Computed values

Formula, Space group, Theory, Result
perovskite BaZrS3, Pnma, r²SCAN+rVV10, Ba a-axis RMS displacement at 298 K 0.122 Å; root mean square displacement (RMSD) of Ba along the crystallographic b axis at 298 K 0.111 Å; rms displacement of Ba along c at 298 K 0.124 Å; Zr a-axis RMS displacement at 298 K 0.087 Å; root mean square displacement (RMSD) of Zr along the crystallographic b axis at 298 K 0.089 Å; rms displacement of Zr along c at 298 K 0.089 Å
Cu5Na8O10, Cm, r2SCAN, O a-axis RMS displacement at 298 K 0.138 Å; root mean square displacement (RMSD) of O along the crystallographic b axis at 298 K 0.093 Å; rms displacement of O along c at 298 K 0.095 Å
NH4V(NH3)O(PO4), P21, r²SCAN+U+rVV10, O a-axis RMS displacement at 298 K 0.123 Å; root mean square displacement (RMSD) of O along the crystallographic b axis at 298 K 0.113 Å; rms displacement of O along c at 298 K 0.125 Å; N a-axis RMS displacement at 298 K 0.116 Å; root mean square displacement (RMSD) of N along the crystallographic b axis at 298 K 0.118 Å; rms displacement of N along c at 298 K 0.126 Å
ordered In0.5Ga0.5F3, R-3, r2SCAN, "rms displacement of In along c at 298 K 0.079 Å; u_rms,⊥c(In, 298 K) 0.086 Å; rms displacement of Ga along c at 298 K 0.077 Å; u_rms,⊥c(Ga, 298 K) 0.084 Å; rms displacement of F along c at 298 K 0.115 Å; u_rms,⊥c(F, 298 K) 0.112 Å"
monoclinic double perovskite NbYSr2O6, -, r2SCAN, Nb a-axis RMS displacement at 298 K 0.058 Å; root mean square displacement (RMSD) of Nb along the crystallographic b axis at 298 K 0.058 Å; rms displacement of Nb along c at 298 K 0.058 Å; O a-axis RMS displacement at 298 K 0.090 Å; root mean square displacement (RMSD) of O along the crystallographic b axis at 298 K 0.093 Å; rms displacement of O along c at 298 K 0.092 Å
Ni3Ca2O8, C2/m, r²SCAN+U, O a-axis RMS displacement at 298 K 0.076 Å; root mean square displacement (RMSD) of O along the crystallographic b axis at 298 K 0.075 Å; rms displacement of O along c at 298 K 0.074 Å
TaCaO2N, Pmc21, r2SCAN, O a-axis RMS displacement at 298 K 0.077 Å; root mean square displacement (RMSD) of O along the crystallographic b axis at 298 K 0.078 Å; rms displacement of O along c at 298 K 0.088 Å; N a-axis RMS displacement at 298 K 0.088 Å; root mean square displacement (RMSD) of N along the crystallographic b axis at 298 K 0.071 Å; rms displacement of N along c at 298 K 0.066 Å
gamma-V2Cu2O7, -, r2SCAN, Cu a-axis RMS displacement at 298 K 0.088 Å; root mean square displacement (RMSD) of Cu along the crystallographic b axis at 298 K 0.102 Å; rms displacement of Cu along c at 298 K 0.097 Å; V a-axis RMS displacement at 298 K 0.079 Å; root mean square displacement (RMSD) of V along the crystallographic b axis at 298 K 0.080 Å; rms displacement of V along c at 298 K 0.078 Å